At the GGA-PBEsol level, VAlO3 [R-3] (-4.5% biaxial strain in the (0001) plane) shows a volume of 8.7 Å³ per atom.